Relaxed structures from a DFT study of Cl on Te's site at the Te core of the 30° Shockley partial in ZnTe (F-43m)

They can include metastable forms and reference structures, such as a clean host or a free molecule. Learned potentials proposed many of the starting structures, and made any amorphous part.

The defect in the dipole's cell (ClTe287Zn288, net moment 1 μB), relaxed in r2SCAN:
576
Lattice="23.1802 -21.2111 1.0321 21.8721 21.2111 -1.1864 0 0 17.2967" pbc="T T T"
Zn 14.385 10.979 -0.456
Zn 29.388 11.073 -0.513
Te 29.391 13.699 -0.472
Te 16.926 6.579 -0.396
Te 24.449 6.618 -0.355
Zn 19.423 7.468 -0.356
Zn 26.929 7.519 -0.42
Te 19.411 10.12 -0.381
Te 26.907 10.158 -0.428
Zn 21.908 11.014 -0.375
Te 14.417 13.646 -0.439
Zn 16.928 14.527 -0.36
Zn 24.421 14.563 -0.375
Zn 24.517 3.976 -0.282
Te 21.924 13.662 -0.345
Te 24.464 17.208 -0.296
Zn 19.506 18.086 -0.25
Zn 22.22 0.437 -0.082
Zn 14.722 0.333 0.005
Zn 19.915 -3.098 0.114
Zn 27.446 -3.09 0.127
Te 17.445 -3.994 0.196
Te 32.582 -3.897 0.243
Te 15.016 -7.528 0.384
Zn 32.569 -6.585 0.355
Zn 12.474 -3.073 0.403
Zn 10.014 -6.625 0.614
Te 10 -4.013 0.68
Zn 35.12 -3.141 0.66
Te 40.17 -4.026 0.759
Zn 5.09 -3.091 0.833
Te 42.833 -0.466 0.921
Te 35.381 -0.459 0.993
Te 5.183 -0.441 0.962
Zn 40.368 0.444 0.981
Zn 2.732 0.462 1.044
Te 40.545 3.091 1.192
Zn 5.504 3.987 1.265
Zn 35.686 4.088 1.341
Te 35.671 6.704 1.414
Zn 8.102 7.47 1.444
Zn 33.176 0.727 1.513
Te 10.684 2.971 1.525
Te 33.176 3.286 1.58
Zn 30.663 7.57 1.599
Te 30.652 10.196 1.625
Zn 13.165 3.905 1.702
Te 13.15 6.573 1.658
Te 28.195 6.645 1.737
Te 15.65 10.117 1.72
Zn 25.657 11.04 1.741
Zn 28.154 14.587 1.704
Zn 28.238 4.01 1.796
Te 20.7 6.605 1.815
Zn 15.654 7.456 1.751
Zn 23.189 7.496 1.806
Te 23.166 10.141 1.785
Zn 18.154 11 1.777
Te 18.178 13.655 1.805
Te 25.664 13.681 1.776
Zn 20.682 14.547 1.823
Te 18.286 3.069 1.87
Te 25.784 3.088 1.889
Zn 20.769 3.958 1.894
Te 20.736 17.198 1.904
Zn 23.241 18.107 1.881
Zn 11.16 0.302 1.968
Te 23.51 -0.449 2.088
Te 30.963 -0.438 2.059
Zn 18.502 0.428 2.09
Zn 25.983 0.448 2.052
Te 16.051 -0.474 2.165
Te 26.15 -18.1 2.282
Zn 21.174 -17.215 2.317
Te 21.185 -3.977 2.282
Te 28.741 -3.959 2.322
Zn 23.669 -3.093 2.259
Te 21.246 -14.569 2.395
Te 28.748 -14.568 2.388
Zn 23.748 -13.677 2.369
Te 23.774 -11.027 2.395
Zn 18.783 -10.147 2.442
Zn 26.277 -10.146 2.404
Te 18.759 -7.508 2.425
Te 26.274 -7.491 2.373
Zn 21.247 -6.622 2.366
Zn 28.779 -6.622 2.416
Zn 16.174 -3.109 2.352
Zn 31.256 -3.105 2.363
Zn 16.302 -13.658 2.488
Te 31.301 -11.065 2.482
Te 16.29 -11.029 2.529
Te 33.824 -7.504 2.544
Te 13.72 -4.028 2.522
Zn 33.808 -10.185 2.593
Zn 13.757 -6.649 2.554
Zn 11.278 -10.146 2.692
Te 11.266 -7.521 2.746
Zn 36.346 -6.671 2.749
Te 36.396 -4.001 2.83
Zn 8.803 -3.085 2.885
Zn 38.931 -3.132 2.926
Te 6.309 -3.99 2.972
Te 8.864 -0.457 3.122
Te 39.099 -0.47 3.13
Zn 44.071 0.45 3.101
Zn 6.442 0.5 3.107
Te 1.486 -0.448 3.197
Zn 36.661 0.495 3.182
Te 6.765 3.127 3.43
Zn 39.344 4.005 3.373
Te 36.84 3.122 3.485
Zn 9.347 3.946 3.576
Te 9.346 6.61 3.635
Zn 34.425 7.571 3.601
Te 11.881 10.132 3.749
Zn 31.891 4.117 3.77
Te 31.922 6.726 3.757
Zn 11.869 7.456 3.795
Zn 29.397 11.066 3.802
Te 29.396 13.697 3.847
Te 14.508 3.054 3.917
Te 16.935 6.597 3.93
Zn 26.935 7.523 3.905
Te 19.416 10.13 3.943
Te 26.912 10.161 3.894
Zn 14.39 11.002 3.873
Zn 21.913 11.02 3.949
Te 14.417 13.667 3.89
Zn 24.426 14.57 3.948
Te 29.487 3.121 3.973
Zn 16.999 3.945 4.011
Zn 24.523 3.976 4.045
Te 24.456 6.619 3.968
Zn 19.432 7.479 3.971
Te 21.93 13.668 3.978
Zn 16.931 14.538 3.968
Te 24.473 17.215 4.026
Te 22.05 3.08 4.07
Zn 19.505 18.091 4.078
Te 27.235 -0.45 4.246
Zn 22.244 0.438 4.236
Zn 29.675 0.497 4.204
Te 12.372 -0.493 4.29
Te 19.779 -0.456 4.263
Zn 14.804 0.433 4.318
Zn 24.907 -17.208 4.446
Te 24.945 -3.972 4.438
Zn 19.914 -3.098 4.434
Te 22.395 -18.111 4.47
Te 24.99 -14.558 4.526
Zn 27.503 -13.678 4.547
Te 22.506 -7.501 4.532
Zn 25.002 -6.624 4.527
Te 17.442 -3.992 4.511
Zn 27.441 -3.099 4.46
Te 17.515 -14.566 4.64
Zn 20.014 -13.68 4.568
Te 20.026 -11.035 4.598
Te 27.536 -11.021 4.571
Zn 30.051 -10.156 4.631
Zn 22.522 -10.149 4.559
Te 30.06 -7.485 4.595
Zn 17.497 -6.63 4.588
Te 32.586 -3.909 4.589
Zn 15.037 -10.156 4.703
Te 15.017 -7.528 4.701
Zn 32.571 -6.598 4.685
Zn 12.468 -3.1 4.679
Te 12.536 -11.016 4.835
Zn 10.021 -6.638 4.932
Te 10.009 -4.013 5.018
Zn 35.126 -3.132 4.994
Te 40.167 -4.016 5.088
Zn 5.097 -3.078 5.149
Te 35.37 -0.453 5.33
Te 42.818 -0.461 5.254
Te 5.207 -0.425 5.273
Zn 40.345 0.444 5.32
Zn 10.129 0.386 5.39
Zn 2.747 0.467 5.361
Te 40.541 3.091 5.523
Zn 5.494 4.001 5.584
Zn 35.684 4.085 5.683
Te 35.669 6.702 5.746
Te 10.571 3.028 5.761
Zn 8.088 7.508 5.779
Zn 33.166 0.727 5.891
Te 33.173 3.286 5.924
Zn 30.66 7.574 5.942
Zn 13.134 3.846 6.016
Te 13.125 6.537 5.98
Te 15.645 10.104 6.042
Te 30.652 10.2 5.951
Zn 28.155 14.588 6.021
Zn 28.231 4.013 6.137
Te 20.703 6.606 6.139
Te 28.192 6.648 6.065
Zn 15.632 7.438 6.074
Zn 23.192 7.496 6.13
Te 23.169 10.142 6.108
Zn 18.15 10.993 6.101
Zn 25.659 11.04 6.065
Te 18.181 13.65 6.126
Te 25.665 13.683 6.099
Zn 20.685 14.546 6.147
Te 18.292 3.069 6.196
Te 25.779 3.087 6.219
Zn 20.775 3.958 6.22
Te 20.745 17.197 6.225
Zn 23.251 18.108 6.206
Te 23.495 -0.453 6.421
Te 30.952 -0.444 6.398
Zn 18.511 0.425 6.407
Zn 25.961 0.446 6.393
Te 16.058 -0.466 6.484
Te 26.147 -18.095 6.6
Zn 21.172 -17.216 6.645
Te 21.179 -3.981 6.605
Zn 23.663 -3.098 6.584
Te 21.246 -14.57 6.721
Te 28.745 -14.556 6.714
Zn 23.749 -13.68 6.695
Te 23.775 -11.029 6.719
Zn 26.279 -10.15 6.731
Te 18.754 -7.51 6.747
Te 26.273 -7.495 6.698
Zn 21.243 -6.625 6.691
Zn 28.778 -6.627 6.745
Te 28.736 -3.963 6.651
Zn 16.165 -3.108 6.659
Zn 31.251 -3.114 6.709
Zn 16.298 -13.654 6.819
Te 31.296 -11.038 6.814
Zn 18.781 -10.149 6.766
Te 13.711 -4.02 6.835
Te 16.285 -11.023 6.858
Zn 33.809 -10.174 6.925
Te 33.825 -7.496 6.878
Zn 13.763 -6.638 6.865
Zn 11.28 -10.148 7.017
Te 11.273 -7.524 7.066
Zn 36.344 -6.653 7.081
Te 36.386 -3.984 7.172
Zn 8.805 -3.087 7.216
Te 6.31 -3.986 7.292
Zn 38.922 -3.124 7.254
Zn 44.098 0.449 7.417
Te 8.85 -0.456 7.5
Te 39.064 -0.463 7.464
Te 1.517 -0.447 7.522
Zn 6.425 0.471 7.458
Zn 36.61 0.495 7.58
Zn 39.331 4.003 7.702
Te 6.729 3.112 7.753
Te 36.828 3.127 7.831
Zn 9.284 3.947 7.873
Zn 34.42 7.569 7.935
Te 9.333 6.61 7.954
Zn 31.898 4.096 8.133
Te 31.92 6.716 8.089
Zn 11.863 7.443 8.116
Te 11.879 10.12 8.074
Zn 29.389 11.071 8.123
Te 14.487 3.022 8.232
Zn 26.929 7.519 8.235
Te 26.908 10.159 8.22
Zn 14.389 10.99 8.194
Te 14.421 13.654 8.207
Te 29.39 13.699 8.167
Te 29.481 3.123 8.302
Zn 16.976 3.93 8.323
Te 16.925 6.584 8.25
Te 24.449 6.617 8.295
Zn 19.424 7.471 8.292
Te 19.413 10.123 8.267
Zn 21.911 11.017 8.273
Te 21.93 13.666 8.303
Zn 16.932 14.53 8.288
Zn 24.429 14.567 8.274
Te 22.043 3.076 8.4
Zn 24.518 3.973 8.377
Te 24.478 17.214 8.354
Zn 19.509 18.087 8.395
Te 12.405 -0.593 8.52
Zn 29.669 0.503 8.534
Te 19.756 -0.46 8.598
Te 27.226 -0.452 8.571
Zn 14.759 0.392 8.642
Zn 22.224 0.434 8.569
Te 22.404 -18.112 8.793
Zn 24.914 -17.21 8.773
Te 17.438 -3.998 8.821
Te 24.939 -3.977 8.762
Zn 19.91 -3.101 8.757
Zn 27.433 -3.101 8.79
Te 24.992 -14.56 8.853
Zn 20.012 -13.681 8.893
Zn 27.504 -13.679 8.88
Te 20.025 -11.037 8.921
Te 27.536 -11.022 8.9
Zn 22.522 -10.153 8.883
Te 22.504 -7.505 8.855
Te 30.06 -7.481 8.927
Zn 17.494 -6.635 8.911
Zn 25 -6.628 8.852
Te 32.591 -3.899 8.924
Te 17.514 -14.568 8.964
Zn 15.031 -10.142 9.032
Zn 30.048 -10.148 8.968
Te 15.004 -7.51 9.033
Zn 32.57 -6.582 9.015
Zn 12.487 -3.101 9.044
Te 12.535 -11.015 9.162
Zn 10.018 -6.655 9.248
Te 10.023 -4.035 9.331
Zn 35.13 -3.056 9.338
Te 40.175 -4.026 9.4
Zn 5.106 -3.086 9.48
Te 42.839 -0.466 9.558
Te 5.227 -0.434 9.637
Zn 10.336 0.438 9.644
Zn 40.376 0.445 9.613
Te 35.255 -0.402 9.7
Zn 2.76 0.462 9.707
Te 40.55 3.091 9.84
Zn 5.495 3.99 9.925
Te 10.569 3.062 10.05
Zn 35.643 4.078 10.032
Te 35.667 6.699 10.076
Zn 8.089 7.491 10.115
Te 33.157 3.261 10.276
Zn 13.126 3.845 10.321
Te 13.126 6.529 10.304
Zn 30.649 7.595 10.253
Te 30.647 10.218 10.27
Te 28.191 6.645 10.389
Zn 15.633 7.427 10.399
Te 15.642 10.094 10.367
Te 23.165 10.138 10.434
Zn 18.145 10.986 10.426
Zn 25.657 11.039 10.391
Te 25.669 13.683 10.425
Zn 28.163 14.584 10.352
Te 18.268 3.053 10.516
Te 25.782 3.088 10.545
Zn 20.756 3.949 10.546
Zn 28.242 4.005 10.481
Te 20.691 6.596 10.464
Zn 23.183 7.491 10.456
Te 18.175 13.644 10.451
Zn 20.679 14.54 10.47
Te 20.736 17.192 10.548
Zn 23.24 18.101 10.528
Te 23.493 -0.455 10.743
Te 30.889 -0.451 10.715
Zn 25.958 0.447 10.716
Te 16.033 -0.504 10.806
Zn 18.49 0.416 10.753
Te 26.148 -18.1 10.933
Te 21.178 -3.984 10.927
Zn 23.661 -3.099 10.909
Zn 21.177 -17.215 10.967
Te 21.247 -14.57 11.044
Te 28.746 -14.568 11.047
Zn 23.75 -13.681 11.021
Te 23.773 -11.031 11.045
Te 26.267 -7.501 11.025
Zn 21.243 -6.628 11.014
Te 28.724 -3.974 10.979
Zn 16.197 -3.136 10.988
Zn 31.227 -3.09 11.023
Zn 33.194 0.736 11.015
Zn 16.293 -13.659 11.141
Te 31.297 -11.052 11.144
Zn 18.781 -10.15 11.089
Zn 26.277 -10.154 11.059
Te 18.755 -7.512 11.069
Zn 28.771 -6.632 11.075
Te 16.287 -11.027 11.176
Te 33.828 -7.505 11.199
Zn 13.757 -6.641 11.216
Te 13.727 -4.011 11.185
Zn 33.809 -10.183 11.25
Zn 11.279 -10.144 11.343
Te 11.269 -7.518 11.392
Zn 36.349 -6.667 11.394
Te 36.412 -4.005 11.469
Zn 8.834 -3.136 11.531
Te 6.326 -3.988 11.622
Zn 38.943 -3.134 11.571
Te 9.008 -0.482 11.729
Zn 44.075 0.45 11.739
Te 1.488 -0.453 11.838
Te 39.149 -0.48 11.763
Zn 6.527 0.446 11.799
Zn 36.697 0.421 11.813
Zn 39.33 3.997 12.017
Te 6.757 3.093 12.085
Te 36.85 3.082 12.13
Zn 9.313 3.919 12.222
Te 9.343 6.583 12.289
Zn 34.417 7.583 12.253
Zn 31.917 4.182 12.428
Te 31.905 6.78 12.409
Zn 11.866 7.43 12.444
Te 11.879 10.109 12.399
Te 26.915 10.167 12.544
Zn 14.387 10.984 12.518
Zn 29.399 11.083 12.453
Te 14.418 13.649 12.532
Te 29.411 13.716 12.499
Te 14.419 2.915 12.552
Te 29.514 3.108 12.623
Zn 16.927 3.862 12.65
Te 16.897 6.532 12.575
Te 24.453 6.619 12.617
Zn 19.398 7.442 12.617
Zn 26.934 7.527 12.555
Te 19.399 10.1 12.591
Zn 21.898 11.002 12.597
Te 21.92 13.654 12.626
Zn 16.929 14.526 12.615
Zn 24.418 14.557 12.597
Te 22.043 3.076 12.72
Zn 24.518 3.975 12.697
Te 24.463 17.203 12.673
Zn 19.506 18.085 12.723
Te 19.771 -0.464 12.918
Te 27.197 -0.451 12.907
Zn 22.236 0.436 12.893
Zn 29.647 0.45 12.874
Zn 14.731 0.283 12.951
Te 22.402 -18.112 13.119
Zn 24.914 -17.212 13.105
Te 24.935 -3.978 13.087
Zn 19.92 -3.105 13.084
Zn 27.427 -3.094 13.112
Te 24.993 -14.561 13.179
Zn 20.011 -13.682 13.216
Zn 27.507 -13.684 13.212
Te 20.023 -11.038 13.246
Te 27.538 -11.026 13.227
Zn 22.519 -10.152 13.207
Te 22.501 -7.505 13.18
Zn 17.503 -6.638 13.238
Zn 24.997 -6.627 13.177
Te 17.449 -4.002 13.159
Te 32.6 -3.899 13.227
Cl 12.585 -0.761 13.178
Te 17.515 -14.572 13.284
Zn 30.054 -10.163 13.301
Te 30.064 -7.491 13.251
Zn 32.571 -6.583 13.332
Zn 15.039 -10.155 13.352
Te 15.02 -7.528 13.354
Zn 12.548 -3.149 13.385
Te 12.538 -11.004 13.487
Zn 10.043 -6.622 13.581
Zn 35.154 -3.121 13.626
Te 10.056 -3.986 13.672
Te 40.172 -4.029 13.733
Zn 33.154 0.736 13.684
Zn 5.09 -3.099 13.804
Te 5.2 -0.451 13.909
Te 42.836 -0.468 13.895
Te 35.453 -0.478 13.98
Zn 9.892 0.412 14.036
Zn 40.371 0.442 13.953
Zn 2.745 0.462 13.999
Te 40.548 3.089 14.164
Zn 5.517 3.973 14.264
Zn 35.658 4.073 14.293
Te 10.604 2.951 14.373
Te 35.671 6.695 14.383
Te 33.18 3.237 14.521
Zn 8.108 7.449 14.466
Te 13.121 6.497 14.627
Zn 30.649 7.599 14.592
Te 30.647 10.22 14.607
Zn 13.178 3.807 14.691
Te 28.191 6.648 14.712
Zn 15.625 7.415 14.722
Te 15.638 10.084 14.689
Zn 18.142 10.98 14.749
Zn 25.652 11.031 14.714
Te 25.656 13.671 14.748
Zn 28.146 14.571 14.678
Te 18.268 3.055 14.838
Zn 28.243 4.007 14.756
Te 20.691 6.595 14.786
Zn 23.182 7.488 14.776
Te 23.16 10.134 14.756
Te 18.174 13.639 14.776
Zn 20.677 14.538 14.795
Te 25.783 3.091 14.866
Zn 20.756 3.948 14.863
Te 20.737 17.19 14.874
Zn 23.242 18.103 14.852
Te 31.079 -0.38 14.989
Zn 18.482 0.417 15.048
Te 16.026 -0.494 15.13
Te 23.492 -0.452 15.076
Zn 25.955 0.45 15.051
Zn 23.664 -3.096 15.234
Te 26.158 -18.103 15.257
Zn 21.174 -17.215 15.292
Zn 23.749 -13.677 15.344
Te 26.277 -7.489 15.346
Zn 21.244 -6.625 15.34
Te 21.181 -3.982 15.257
Te 28.749 -3.949 15.29
Zn 16.193 -3.128 15.322
Zn 31.245 -3.027 15.303
Te 21.247 -14.569 15.368
Te 28.753 -14.581 15.372
Te 23.775 -11.027 15.368
Zn 18.781 -10.149 15.415
Zn 26.278 -10.144 15.38
Te 18.756 -7.51 15.399
Zn 28.782 -6.611 15.389
Zn 16.296 -13.661 15.459
Te 31.302 -11.082 15.474
Te 16.289 -11.03 15.502
Te 33.824 -7.509 15.52
Zn 13.765 -6.661 15.524
Te 13.744 -4.04 15.532
Zn 33.805 -10.188 15.573
Zn 11.277 -10.138 15.667
Te 11.269 -7.513 15.725
Zn 36.346 -6.677 15.722
Te 36.402 -4.011 15.803
Zn 8.765 -3.072 15.838
Te 6.292 -4.013 15.943
Zn 38.931 -3.132 15.899
Te 39.111 -0.471 16.104
Zn 6.454 0.4 16.087
Zn 44.088 0.448 16.065
Te 1.503 -0.452 16.158
Te 8.861 -0.506 16.182
Zn 36.67 0.502 16.154
Zn 39.339 4.004 16.34
Te 6.757 3.057 16.419
Te 36.838 3.127 16.446
Zn 9.352 3.765 16.586
Te 9.361 6.489 16.624
Zn 34.423 7.569 16.563
Zn 31.912 4.09 16.692
Te 31.926 6.711 16.718
Te 11.876 10.101 16.717
Zn 11.857 7.418 16.765
Te 14.494 3 16.906
Te 29.495 3.124 16.934
Te 22.041 3.078 17.041
Zn 16.974 3.923 16.979
Te 12.326 -0.558 17.141
Zn 29.724 0.498 17.105
Te 19.752 -0.457 17.233
Te 27.268 -0.442 17.208
Te 22.402 -18.113 17.442
Zn 24.913 -17.212 17.422
Te 24.95 -3.968 17.409
Te 24.99 -14.561 17.5
Zn 20.014 -13.678 17.539
Zn 27.503 -13.682 17.525
Te 27.536 -11.023 17.545
Zn 22.523 -10.148 17.53
Te 22.509 -7.5 17.504
Zn 25.004 -6.619 17.497
Te 17.517 -14.567 17.608
Te 20.027 -11.034 17.57
Zn 30.051 -10.155 17.61
Te 30.061 -7.484 17.567
Zn 17.497 -6.632 17.565
Zn 15.036 -10.156 17.676
Te 12.535 -11.015 17.807
